Computed values

r2SCAN+rVV10 predicts that P42/mnm MgF2(100) on Fm-3m BaSe(100) has an ideal work of separation (W$_{sep}$) of 0.625 J/m², a shortest interfacial contact distance of 2.53 Å and a potential step due to the interface dipole of 1.55 eV.